Relaxed structures from a DFT study of Sn on Si's site next to a vacancy of Si in SiO2 (P3221)

They can include metastable forms and reference structures, such as a clean host or a free molecule. Learned potentials proposed many of the starting structures, and made any amorphous part.

A periodic cell (O96Si46Sn, charge -4), relaxed in HSE06:
143
Lattice="-12.2981 4.2602 0 -2.4596 -12.7805 0 7.3788 4.2602 10.8321" pbc="T T T"
Si -13.364 -6.18 0.069
Si -11.049 -2.092 0.065
Si -6.255 -2.127 0.101
Si -1.216 -1.977 0.068
O -2.032 -5.803 0.398
O -4.571 -10.338 0.514
O -7.096 -6.158 0.635
O -4.774 -1.929 0.709
O -9.604 -1.775 0.698
O -12.079 2.624 0.705
O -11.968 -5.895 0.786
O -7.125 2.378 0.773
O -9.614 -6.92 0.991
O -9.652 1.772 1.032
O -4.531 -6.7 1.133
O -2.144 -10.97 1.166
O -12 -2.728 1.156
O -7.26 -2.674 1.232
O -2.229 -2.415 1.236
O -4.586 2.037 1.178
Si -3.628 -10.795 1.737
Si -5.974 -6.483 1.759
Si -11.058 1.982 1.787
Si -10.979 -6.658 1.894
Si -3.691 -2.23 1.853
Si -6.004 2.247 1.914
Si -8.619 -2.067 1.957
O -11.715 -8.154 2.07
O 0.664 -3.674 2.282
O -1.882 -7.962 2.403
O -1.686 0.595 2.373
Si -0.546 -7.032 2.53
O -8.133 -0.614 2.491
O -6.403 -7.817 2.556
O -4.049 -3.551 2.664
O -3.721 -9.707 2.917
O -5.956 -5.303 2.868
O -3.701 -0.978 2.877
O -6.195 0.985 2.883
O -6.05 3.547 2.861
O -1.001 -5.549 3.016
O -9.222 -2.904 3.128
O 1.39 -1.295 3.057
O -10.815 -6.072 3.298
Si -2.616 -0.001 3.549
Si -9.957 4.226 3.461
Si -2.762 -8.591 3.58
Si 0.052 -4.463 3.579
Si -7.358 0.156 3.637
Si -7.495 -8.254 3.657
O 0.324 -7.732 3.663
Si -5.029 -4.294 3.692
O 1.371 1.055 4.159
O -3.705 -7.511 4.316
O -8.26 -7.002 4.275
O -8.4 1.17 4.318
O -3.406 1.178 4.304
O 1.216 -5.138 4.391
O -0.859 -3.36 4.381
O -6.002 -3.24 4.417
O -1.693 -0.828 4.57
O -8.928 3.712 4.609
O -1.867 -9.277 4.726
O -4.089 -4.987 4.801
Sn -10.483 -2.851 4.771
O -6.632 -0.738 4.763
O -4.244 3.657 4.784
O -9.391 -4.568 5.288
Si -1.092 -2.113 5.34
Si 1.248 2.17 5.316
Si -3.629 2.318 5.423
Si -8.488 2.373 5.373
Si -3.654 -6.389 5.474
Si -8.728 -5.982 5.479
Si -6.05 -2.047 5.494
O -9.236 -1.864 5.968
O -4.536 -1.74 5.989
O 0.296 -1.655 6.008
O -7.039 2.573 6.038
O -2.186 -6.317 6.108
O 2.608 2.481 6.087
O -2.212 2.61 6.129
O -7.284 -5.853 6.291
O 0.427 -7.093 6.396
O 0.204 1.622 6.441
O -2.115 -2.523 6.528
O 2.781 -2.273 6.544
O -7.209 5.891 6.478
O -4.773 -6.736 6.587
O -4.631 1.759 6.556
O -6.866 -2.476 6.811
Si -0.932 -6.734 7.088
Si -3.566 -2.259 7.171
Si 1.305 -2.157 7.156
Si -6.075 2.049 7.219
Si -1.156 2.004 7.196
Si 3.692 2.006 7.168
Si -6.193 -6.434 7.305
Si -8.427 -2.246 7.254
O 0.845 -3.579 7.728
O -4.111 -3.623 7.825
O -1.705 0.642 7.849
O -6.586 0.68 7.874
O 3.135 0.685 7.91
O -1.482 -7.985 7.998
O 3.342 -7.815 8.046
O -4.177 4.964 8.005
O -0.872 -5.48 8.155
O -3.506 -1.153 8.337
O 1.267 -1.083 8.345
O -6.014 3.191 8.334
O 3.87 3.155 8.291
O 3.857 -5.328 8.37
O -0.97 3.107 8.35
O -5.97 -5.343 8.479
Si -0.055 -4.296 8.849
Si 2.286 -8.502 9.023
Si -2.577 -0.032 9.029
Si 2.203 0.024 9.046
Si -4.977 -4.223 9.055
Si -7.526 0.063 9.053
Si -0.062 4.229 9.07
Si -5.11 4.251 9.126
O -1.026 -3.219 9.564
O 1.269 -7.445 9.713
O 3.806 -3.079 9.655
O -3.503 1.084 9.698
O 1.202 1.123 9.681
O -1.013 5.39 9.655
O -5.832 -3.081 9.779
O -6.026 5.396 9.785
O 0.905 -4.87 10.016
O -3.959 -4.894 10.107
O -1.611 -0.727 10.112
O -6.56 -0.611 10.162
O 3.082 -0.606 10.199
O -4.161 3.543 10.205
O 5.598 3.62 10.223
O 0.684 3.57 10.342
Si 1.32 -6.222 10.762
Si -1.159 -2.136 10.774
Si 3.917 -1.893 10.816
Si -1.145 6.493 10.826

A periodic cell (O96Si46Sn, charge -3, net moment 1 μB), relaxed in HSE06:
143
Lattice="-12.2981 4.2602 0 -2.4596 -12.7805 0 7.3788 4.2602 10.8321" pbc="T T T"
Si -13.457 -6.196 0.003
Si -3.49 -6.158 0.004
Si -11.044 -2.104 0.063
Si -6.263 -2.116 0.104
Si -1.234 -2.006 0.077
O -2.059 -5.829 0.434
O -4.574 -10.332 0.544
O -7.095 -6.171 0.627
O -12.016 -5.901 0.665
O -4.772 -1.93 0.693
O -9.622 -1.794 0.739
O -12.087 2.592 0.699
O -7.13 2.395 0.768
O -9.595 -6.97 0.91
O -9.643 1.776 1.043
O -12.017 -2.786 1.111
O -2.149 -10.979 1.172
O -4.55 -6.721 1.156
O -4.591 2.048 1.186
O -7.255 -2.644 1.256
O -2.237 -2.442 1.253
Si -10.951 -6.559 1.678
Si -3.637 -10.808 1.761
Si -5.99 -6.485 1.778
Si -11.054 1.99 1.783
Si -3.707 -2.237 1.853
Si -6.014 2.239 1.913
Si -8.615 -2.058 1.987
O -11.591 -7.9 2.318
O -1.867 -8.011 2.413
O 0.684 -3.642 2.352
O -1.682 0.576 2.386
Si -0.528 -7.087 2.499
O -8.17 -0.591 2.513
O -6.45 -7.8 2.589
O -4.082 -3.549 2.674
O -10.5 -5.472 2.805
O -5.992 -5.294 2.873
O -3.714 -0.98 2.871
O -6.201 0.974 2.875
O -6.084 3.537 2.867
O -3.706 -9.737 2.958
O -0.943 -5.613 3.03
O 1.418 -1.196 2.982
O -9.175 -2.904 3.174
Si -9.981 4.272 3.543
Si -2.769 -8.593 3.6
O 0.396 -7.857 3.577
Si 0.071 -4.495 3.606
Si -2.62 -0.025 3.556
Si -7.37 0.17 3.649
Si -7.536 -8.274 3.677
Si -5.066 -4.284 3.702
O 1.356 1.126 4.194
O -3.715 -7.492 4.29
O -8.375 -7.047 4.29
O -8.396 1.216 4.318
O -3.395 1.158 4.322
O 1.24 -5.19 4.391
O -0.856 -3.427 4.432
O -6.039 -3.232 4.43
O -1.691 -0.88 4.552
O -8.974 3.739 4.685
O -1.867 -9.229 4.779
O -4.134 -4.985 4.816
Sn -10.472 -2.882 4.771
O -6.655 -0.723 4.784
O -4.273 3.64 4.795
O -9.449 -4.656 5.278
Si -1.095 -2.148 5.354
Si 1.228 2.216 5.384
Si -3.641 2.302 5.432
Si -8.486 2.385 5.408
Si -3.666 -6.386 5.466
Si -8.719 -6.024 5.543
Si -6.07 -2.037 5.507
O -9.244 -1.917 5.983
O -4.547 -1.751 5.991
O 0.303 -1.674 6.003
O -2.194 -6.304 6.089
O 2.651 2.463 6.063
O -7.034 2.607 6.052
O -2.225 2.618 6.135
O 0.389 -7.15 6.332
O -7.254 -5.896 6.276
O -2.122 -2.531 6.546
O 0.21 1.668 6.511
O -4.76 -6.778 6.59
O 2.791 -2.28 6.574
O -4.642 1.737 6.564
O -7.192 5.868 6.564
O -6.872 -2.463 6.838
Si -0.949 -6.764 7.058
Si -3.58 -2.269 7.174
Si 1.305 -2.172 7.164
Si -6.084 2.039 7.227
Si -1.187 2.02 7.222
Si 3.687 1.995 7.209
Si -6.175 -6.482 7.311
Si -8.438 -2.266 7.276
O 0.862 -3.612 7.7
O -4.122 -3.633 7.84
O -1.716 0.628 7.824
O -6.642 0.671 7.848
O 3.092 0.685 7.93
O -1.517 -8.015 7.958
O -4.183 4.928 8.009
O 3.349 -7.846 8.063
O -0.842 -5.527 8.14
O -3.525 -1.162 8.343
O 3.84 3.16 8.313
O 3.795 -5.332 8.372
O 1.247 -1.107 8.364
O -6.01 3.15 8.37
O -1.028 3.111 8.391
O -5.962 -5.386 8.48
Si -0.031 -4.332 8.821
Si 2.281 -8.514 9.046
Si -5.004 -4.238 9.05
Si -2.582 -0.038 9.008
Si -7.591 0.076 9.029
Si 2.17 0.013 9.072
Si -5.115 4.229 9.142
Si -0.082 4.232 9.066
O -1.005 -3.233 9.51
O 3.763 -3.061 9.65
O -1.008 5.424 9.635
O 1.278 -7.442 9.727
O -5.911 -3.107 9.74
O -3.483 1.092 9.683
O 1.162 1.111 9.699
O -6.041 5.375 9.786
O 0.911 -4.873 10.015
O -1.612 -0.739 10.09
O -6.628 -0.61 10.139
O -4.009 -4.862 10.162
O 3.055 -0.604 10.228
O -4.164 3.543 10.236
O 5.584 3.598 10.243
O 0.676 3.579 10.334
Si -1.112 -2.146 10.703
Si 1.323 -6.22 10.775
Si -1.148 6.501 10.823

A periodic cell (O96Si46Sn, charge -2), relaxed in HSE06:
143
Lattice="-12.2981 4.2602 0 -2.4596 -12.7805 0 7.3788 4.2602 10.8321" pbc="T T T"
Si -8.544 -6.325 0.022
Si -10.89 -1.801 0.013
Si -8.506 2.137 0.129
O -11.822 -6.563 0.211
O -4.72 -10.171 0.335
O -2.294 -11.653 0.542
O -7.038 -6.144 0.574
O -2.16 -6.054 0.586
O -4.574 -1.698 0.589
O -11.978 2.43 0.65
O -9.431 -1.618 0.662
O -7.036 2.231 0.774
Si -3.293 -10.408 1.074
O -2.147 -2.581 1.132
O -4.589 -6.701 1.213
O -7.017 -2.462 1.18
O -11.941 -2.152 1.177
O -9.533 1.498 1.2
O -9.416 -6.836 1.265
O -4.55 1.741 1.258
Si -11.009 -6.625 1.575
Si -6.066 -6.497 1.814
Si -1.125 -6.311 1.793
Si -8.479 -2.215 1.815
Si -3.552 -2.119 1.772
Si -10.948 1.96 1.808
Si -5.988 1.924 1.937
O -1.528 1.069 2.234
O -3.131 -9.458 2.399
O -9.055 -3.594 2.394
O -11.044 -5.283 2.549
O 0.798 -3.606 2.547
O -4.197 -3.373 2.544
O -11.402 -7.839 2.573
O -6.517 -7.841 2.582
O -1.387 -7.624 2.651
O -3.307 -0.882 2.745
O -6.421 0.566 2.688
O -6.051 -5.253 2.844
O -1.247 -5.109 2.861
O 1.528 -1.153 2.921
O -8.405 -1.136 3.004
O -5.945 3.135 2.999
Si -2.352 0.305 3.337
Si -10.098 -4.301 3.414
Si -2.488 -8.473 3.451
Si -5.1 -4.185 3.591
Si -0.213 -4.172 3.65
Si -9.882 4.233 3.649
Si -7.469 -8.533 3.693
Si -7.501 -0.023 3.724
O -3.598 -7.513 4.166
O -10.97 -3.162 4.167
O -3.423 1.194 4.199
O -1.058 -3.008 4.348
O 1.399 1.027 4.313
O -8.447 1.136 4.301
O -8.4 -7.418 4.359
O -6.065 -3.176 4.396
O -1.44 -0.421 4.505
O -9.234 -5.01 4.582
O -4.098 -4.947 4.588
O -1.72 -9.236 4.652
O 0.669 -4.958 4.747
O -8.963 3.599 4.834
O -4.163 3.57 4.883
O -6.717 -0.68 4.954
Si -3.684 -6.339 5.286
Si -1.133 -1.747 5.349
Si 1.256 -6.33 5.353
Si -8.569 -6.219 5.413
Si 1.271 2.22 5.374
Si -3.667 2.147 5.462
Si -8.552 2.194 5.517
Si -6.162 -2.06 5.556
O -2.207 -6.16 5.911
O -9.596 -1.817 6.024
O 2.717 2.495 6.035
O -7.18 -5.789 6.102
O -4.715 -1.735 6.135
O 0.278 -1.576 6.113
O -2.272 2.405 6.221
O -7.18 2.258 6.346
O 0.254 -6.819 6.522
O -4.736 -6.653 6.453
O -2.207 -2.117 6.49
O -4.723 1.526 6.534
O 2.624 -2.553 6.554
O 0.266 1.803 6.561
O -7.12 6.055 6.569
O -7.164 -2.55 6.716
Si -1.218 -6.545 7.116
Si 3.716 1.989 7.195
Si -6.103 -6.26 7.261
Si -8.643 -2.227 7.279
Si 1.224 -2.212 7.25
Si -3.613 -2.037 7.268
Si -1.147 2.011 7.29
Si -6.059 1.798 7.427
O -1.675 -7.898 7.85
O 3.212 0.596 7.84
O -4.178 5.072 7.792
O 3.077 -7.846 7.915
O 0.654 -3.588 7.856
O -3.971 -3.349 8.084
O -1.496 0.65 8.06
O -1.231 -5.338 8.182
O 3.71 -5.284 8.336
O -3.589 -0.824 8.325
O -5.938 -5.214 8.431
O 1.377 -1.143 8.449
O -6.498 0.531 8.352
O -5.796 3.069 8.389
O 3.752 3.078 8.373
O -1.084 3.175 8.397
Si -0.313 -4.269 8.952
Si 2.305 0.024 9.048
Si -4.97 4.326 8.961
Si -0.138 4.3 9.032
Si 2.209 -8.571 9.058
Si -2.563 0.088 9.132
Si 4.576 -4.32 9.329
Sn -5.128 -3.707 9.623
O -1.204 -3.119 9.633
O 3.672 -2.974 9.587
O 1.186 -7.52 9.715
O 1.373 1.189 9.657
O -5.996 5.342 9.672
O -1.055 5.447 9.659
O -3.447 1.261 9.778
O -6.973 -3.095 9.959
O 0.503 -5.013 10.114
O -3.93 3.808 10.089
O 5.621 3.543 10.167
O 0.788 3.673 10.195
O -1.724 -0.662 10.286
O 3.225 -0.527 10.254
O -4.045 -4.923 10.633
Si 1.188 -6.312 10.782
O 4.881 -4.952 10.761
Si 3.73 -1.955 10.826
Si 6.24 2.211 10.82
Si 1.339 2.302 10.825

A periodic cell (O96Si46Sn, charge -1, net moment 1 μB), relaxed in HSE06:
143
Lattice="-12.2981 4.2602 0 -2.4596 -12.7805 0 7.3788 4.2602 10.8321" pbc="T T T"
Si -5.991 -10.484 0.001
Si -8.493 2.121 0.002
Si -3.563 -6.317 0.057
Si -1.158 -2.008 0.057
O -4.541 -10.259 0.643
O -9.964 -6.613 0.643
O -9.592 -1.744 0.639
O -7.034 2.373 0.631
Sn -12.772 -6.458 0.69
O -4.609 -1.825 0.666
O -11.998 2.464 0.692
O -7.313 -5.974 0.832
O -10.892 -5.566 0.785
O -2.24 -5.911 0.881
O -4.769 -6.688 1.064
O -12.06 -2.508 1.127
O -7.115 -2.511 1.101
O -2.149 -2.506 1.23
O -9.535 1.796 1.183
O -4.544 1.81 1.16
O -2.146 -10.919 1.626
Si -6.161 -6.495 1.832
Si -8.56 -2.261 1.766
Si -3.617 -2.288 1.844
Si -6.012 1.956 1.796
Si -3.669 -10.693 1.935
Si -1.157 -6.534 1.898
Si -10.988 1.975 1.854
O -11.995 -7.827 1.994
O -9.083 -3.636 2.403
O -6.466 0.553 2.445
O -6.612 -7.907 2.452
O -1.729 -7.919 2.486
O -4.127 -3.678 2.476
O -11.481 0.559 2.46
O -1.841 0.716 2.511
O -8.423 -1.138 2.916
O -6.006 3.091 2.941
O -6.005 -5.414 3.018
O -11.24 -5.119 2.965
O -3.61 -1.159 2.991
O -3.779 -9.52 3.054
O -0.944 -5.506 3.125
O 1.347 -1.233 3.067
Si -9.989 4.313 3.382
Si -7.554 -8.54 3.598
Si -5.076 -4.26 3.642
Si -10.058 -4.194 3.57
Si -7.48 -0.012 3.57
Si -2.71 0.003 3.649
Si -2.683 -8.503 3.654
Si -0.068 -4.276 3.681
O -8.406 1.166 4.137
O -8.491 -7.412 4.241
O -5.999 -3.088 4.239
O -1.059 -3.137 4.25
O -3.51 -7.299 4.323
O 1.462 1.085 4.292
O -10.701 -2.938 4.362
O -3.672 1.08 4.357
O -8.832 3.712 4.405
O -9.109 -4.927 4.663
O -1.746 -9.197 4.764
O -4.163 -4.834 4.836
O -6.625 -0.619 4.792
O -1.735 -0.643 4.754
O -4.173 3.629 4.763
O 0.881 -4.768 4.895
Si -8.489 2.357 5.224
Si -8.575 -6.26 5.362
Si -6.094 -1.996 5.424
Si -1.207 -2.015 5.399
Si 1.308 2.226 5.39
Si -3.66 2.271 5.444
Si -3.632 -6.205 5.49
Si 1.393 -6.152 5.558
O -7.126 -6.008 6.032
O -2.168 2.554 5.984
O -4.658 -1.722 6.094
O 0.198 -1.723 6.104
O -7.098 2.436 6.054
O 2.71 2.576 6.106
O -2.197 -5.932 6.159
O 2.699 -2.321 6.321
O -9.551 -1.607 6.392
O -7.103 -2.541 6.545
O -2.225 -2.545 6.529
O 0.278 1.687 6.515
O -7.113 6.054 6.54
O -4.667 -6.733 6.608
O 0.274 -6.739 6.567
O -4.624 1.845 6.66
Si 1.32 -2.234 7.126
Si -1.175 1.986 7.119
Si -6.141 -6.489 7.219
Si -3.65 -2.281 7.224
Si 3.751 2.048 7.215
Si -1.152 -6.471 7.259
Si -6.114 1.996 7.268
Si -8.438 -2.239 7.391
O -1.818 0.629 7.683
O -4.184 -3.667 7.819
O 0.903 -3.647 7.799
O 3.245 0.65 7.828
O -1.714 -7.835 7.897
O -8.989 -3.656 7.934
O -4.207 4.911 7.861
O -6.49 0.62 8.008
O 1.444 -1.186 8.341
O -1.04 3.05 8.318
O -6.063 -5.377 8.382
O -0.995 -5.359 8.412
O -3.51 -1.202 8.42
O 3.866 3.134 8.403
O -6.107 3.178 8.372
O -8.105 -1.282 8.635
Si -2.617 0.033 8.943
Si -4.998 -4.348 9.042
Si -0.02 -4.223 8.996
Si 2.4 -0.073 8.989
Si -0.115 4.165 9.012
Si -5.129 4.275 9.022
Si 2.345 -8.52 9.071
Si -7.16 -0.133 9.306
O -0.923 -3.048 9.624
O -3.536 1.145 9.643
O 1.418 -7.352 9.679
O 1.451 0.976 9.744
O -6.034 5.413 9.711
O -1.099 5.126 9.827
O -5.743 -3.288 9.946
O 4.095 -3.313 9.941
O -3.924 -5.125 9.95
O 3.406 -0.753 10.038
O -1.485 -0.477 9.979
O 0.915 3.51 10.057
O 0.895 -4.84 10.168
O -4.187 3.616 10.153
O 5.684 3.632 10.265
O -6.114 -0.627 10.406
Si -1.192 -1.878 10.69
Si -3.659 2.247 10.815
Si 1.342 2.166 10.815

A periodic cell (O96Si46Sn), relaxed in HSE06:
143
Lattice="-12.2981 4.2602 0 -2.4596 -12.7805 0 7.3788 4.2602 10.8321" pbc="T T T"
Si -3.538 -6.348 0.066
Si -1.163 -1.99 0.06
O -4.598 -10.181 0.642
Sn -12.998 -6.575 0.623
O -4.545 -1.781 0.632
O -9.557 -1.741 0.605
O -7.042 2.37 0.633
O -7.158 -5.944 0.74
O -11.992 2.499 0.665
O -2.169 -5.967 0.828
O -4.676 -6.724 1.145
O -9.783 -6.499 1.057
O -7.049 -2.396 1.097
O -4.565 1.798 1.121
O -11.989 -2.547 1.159
O -9.539 1.792 1.155
O -10.691 -5.427 1.343
O -2.123 -2.496 1.258
O -2.317 -11.148 1.563
Si -8.498 -2.173 1.736
Si -6.103 -6.499 1.833
Si -3.611 -2.299 1.837
Si -6.014 1.95 1.789
Si -10.991 1.986 1.821
Si -3.788 -10.707 1.934
Si -1.112 -6.562 1.884
O -12.034 -7.726 1.952
O -6.634 -7.893 2.43
O -4.142 -3.704 2.422
O -8.938 -3.576 2.398
O -11.491 0.583 2.437
O -1.645 -7.971 2.478
O -6.454 0.555 2.462
O -2.053 0.763 2.507
O -10.835 -5.327 2.74
O -8.449 -1.073 2.907
O -6.001 3.087 2.93
O -3.721 -9.535 3.045
O -6.014 -5.419 3.025
O -3.664 -1.219 3.032
O 1.357 -1.191 3.01
O -0.942 -5.511 3.094
Si -10.007 4.352 3.36
Si -9.858 -4.19 3.543
Si -7.537 -8.558 3.589
Si -2.644 -8.501 3.644
Si -5.074 -4.257 3.62
Si -7.481 0.021 3.588
Si -0.049 -4.295 3.657
Si -2.799 -0.027 3.676
O -8.396 1.21 4.145
O -5.984 -3.069 4.206
O 1.453 1.148 4.239
O -8.484 -7.46 4.273
O -3.473 -7.271 4.252
O -1.017 -3.173 4.287
O -10.743 -3.091 4.312
O -8.855 3.749 4.386
O -3.757 0.998 4.457
O -9.011 -4.954 4.657
O -1.725 -0.655 4.695
O -4.126 3.595 4.721
O -1.729 -9.17 4.788
O 0.949 -4.853 4.802
O -4.169 -4.83 4.823
O -6.656 -0.622 4.812
Si -8.51 2.395 5.234
Si -8.526 -6.304 5.386
Si -3.614 -6.205 5.447
Si -6.081 -1.999 5.41
Si -1.19 -2.002 5.382
Si 1.308 2.236 5.4
Si 1.405 -6.236 5.495
Si -3.678 2.248 5.472
O -7.074 -6.063 6.031
O -2.174 2.495 5.997
O -2.179 -5.912 6.106
O -4.646 -1.719 6.085
O 0.207 -1.652 6.076
O -7.13 2.47 6.086
O 2.73 2.542 6.093
O 2.672 -2.295 6.324
O -9.521 -1.719 6.307
O 0.277 -6.743 6.53
O -7.065 -2.585 6.537
O -2.199 -2.507 6.531
O 0.286 1.671 6.511
O -4.623 -6.798 6.562
O -7.091 6.079 6.557
O -4.647 1.905 6.705
Si 1.29 -2.175 7.131
Si -1.163 1.966 7.134
Si -6.085 -6.563 7.204
Si -1.15 -6.45 7.22
Si -3.634 -2.276 7.209
Si 3.766 2.049 7.228
Si -6.142 2.025 7.297
Si -8.416 -2.291 7.357
O -1.767 0.604 7.736
O -1.716 -7.818 7.845
O -4.137 -3.685 7.785
O 0.797 -3.551 7.829
O -8.958 -3.693 7.935
O 3.292 0.649 7.86
O -4.185 4.86 7.866
O -6.481 0.629 8.033
O 1.427 -1.126 8.339
O -1.018 3.053 8.311
O -5.987 -5.448 8.359
O -1.026 -5.335 8.377
O -3.521 -1.21 8.428
O -6.145 3.193 8.415
O 3.849 3.156 8.396
O -8.101 -1.301 8.589
Si -4.959 -4.38 8.986
Si -0.109 -4.178 9.015
Si 2.417 -0.06 9.01
Si -2.625 0.021 8.958
Si -0.098 4.191 8.976
Si -5.134 4.277 9.039
Si 2.339 -8.509 9.069
Si -7.18 -0.154 9.286
O 1.435 -7.303 9.635
O -3.552 1.138 9.644
O -1.061 -3.075 9.741
O -6.023 5.44 9.706
O -5.779 -3.3 9.818
O 1.485 1.014 9.751
O -1.09 5.161 9.777
O -3.915 -5.073 9.988
O 4.082 -3.36 9.952
O 0.958 3.567 10.017
O 3.388 -0.792 10.059
O -1.58 -0.5 10.079
O 0.836 -4.807 10.156
O -4.207 3.612 10.182
O 5.651 3.646 10.284
O -6.133 -0.674 10.422
Si 1.349 -6.191 10.801
Si -1.162 -1.861 10.796
Si -3.64 2.248 10.813
Si 1.4 2.234 10.788
Si -1.109 6.388 10.817

A periodic cell (O96Si46Sn, charge -1, net moment 1 μB), relaxed in HSE06:
143
Lattice="-12.2981 4.2602 0 -2.4596 -12.7805 0 7.3788 4.2602 10.8321" pbc="T T T"
Si -8.52 -6.326 0.011
Si -3.646 -6.21 0.002
Si -10.898 -1.822 0.021
Si -8.457 2.058 0.137
O -4.723 -10.254 0.246
O -11.808 -6.629 0.17
O -7.024 -6.139 0.581
O -2.145 -6.074 0.569
O -4.577 -1.719 0.557
O -2.077 -11.552 0.658
O -9.438 -1.621 0.659
O -12.024 2.475 0.666
O -7.021 2.032 0.837
Si -3.387 -10.35 1.129
O -2.172 -2.639 1.111
O -9.4 -6.879 1.234
O -4.574 -6.664 1.241
O -7.021 -2.478 1.156
O -11.939 -2.202 1.187
O -9.584 1.536 1.157
O -4.51 1.74 1.297
Si -10.981 -6.662 1.554
Si -3.562 -2.126 1.746
Si -6.06 -6.482 1.831
Si -1.127 -6.336 1.792
Si -8.473 -2.211 1.804
Si -10.983 1.966 1.806
Si -5.945 1.873 2.002
O -1.477 1.085 2.168
O -3.263 -9.378 2.417
O -9.056 -3.58 2.402
O -11.409 -7.873 2.535
O -11.023 -5.307 2.505
O 0.775 -3.612 2.523
O -6.498 -7.839 2.585
O -1.428 -7.649 2.645
O -4.227 -3.332 2.566
O -3.261 -0.852 2.658
O -6.297 0.537 2.829
O -6.061 -5.242 2.865
O -1.248 -5.138 2.862
O 1.508 -1.153 2.923
O -8.37 -1.107 2.968
O -5.945 3.151 2.985
Si -2.316 0.307 3.289
Si -10.098 -4.315 3.398
Si -2.545 -8.435 3.482
Si -5.124 -4.157 3.605
Si -0.212 -4.195 3.641
Si -9.883 4.228 3.641
Si -7.455 -8.534 3.691
Si -7.488 -0.027 3.757
O -3.629 -7.464 4.207
O -10.993 -3.2 4.162
O -3.366 1.198 4.16
O -1.056 -3.033 4.346
O 1.41 1.053 4.269
O -8.437 1.166 4.259
O -8.359 -7.412 4.377
O -6.104 -3.158 4.406
O -1.371 -0.428 4.411
O -1.788 -9.252 4.649
O -9.233 -5.022 4.568
O -4.11 -4.893 4.608
O 0.69 -4.98 4.723
O -8.972 3.607 4.835
O -4.158 3.543 4.873
O -6.83 -0.701 5.05
Si 1.248 -6.358 5.342
Si -3.691 -6.276 5.315
Si -1.111 -1.741 5.304
Si -8.571 -6.214 5.423
Si -3.664 2.119 5.444
Si 1.251 2.216 5.363
Si -8.553 2.193 5.502
Si -6.207 -2.074 5.592
O -2.204 -6.116 5.912
O -9.602 -1.865 6.024
O 2.69 2.51 6.031
O -4.757 -1.713 6.148
O 0.283 -1.589 6.097
O -7.207 -5.761 6.163
O -2.28 2.371 6.22
O -7.187 2.246 6.343
O -2.228 -2.033 6.422
O 0.242 -6.825 6.517
O -4.728 -6.556 6.507
O 2.624 -2.58 6.528
O -4.736 1.479 6.495
O 0.255 1.751 6.537
O -7.142 6.047 6.552
O -7.171 -2.611 6.766
Si -1.227 -6.546 7.113
Si 1.226 -2.242 7.23
Si -3.611 -2.013 7.23
Si 3.692 1.972 7.177
Si -6.111 -6.22 7.3
Si -8.66 -2.255 7.287
Si -1.152 1.965 7.278
Si -6.055 1.785 7.411
O -1.709 -7.91 7.812
O 0.658 -3.627 7.827
O 3.187 0.572 7.801
O -4.135 5.106 7.842
O 3.061 -7.85 7.971
O -3.923 -3.38 7.994
O -1.51 0.604 8.046
O -1.238 -5.36 8.203
O 3.724 -5.309 8.343
O -5.759 3.073 8.341
O 1.382 -1.19 8.442
O -3.6 -0.868 8.359
O -6.507 0.542 8.378
O 3.743 3.037 8.379
O -1.084 3.128 8.382
O -5.966 -5.166 8.499
Si -0.309 -4.28 8.94
Si 2.301 -0.006 9.023
Si -4.962 4.322 8.963
Si -0.14 4.259 9.004
Si 2.161 -8.596 9.074
Si -2.567 0.071 9.138
Si 4.563 -4.328 9.336
Sn -4.934 -3.799 9.592
O -1.177 -3.101 9.605
O 3.644 -3.015 9.633
O 1.362 1.147 9.639
O -6 5.347 9.65
O 1.107 -7.562 9.715
O -1.067 5.385 9.659
O -3.45 1.253 9.769
O 0.487 -5.025 10.122
O -3.963 3.793 10.118
O -6.895 -3.207 10.216
O 3.246 -0.538 10.222
O 0.804 3.641 10.151
O 5.599 3.552 10.197
O -1.731 -0.666 10.303
O -3.805 -4.956 10.592
Si 1.144 -6.344 10.767
O 4.866 -5.024 10.764
Si 6.209 2.19 10.816
Si 1.335 2.271 10.796
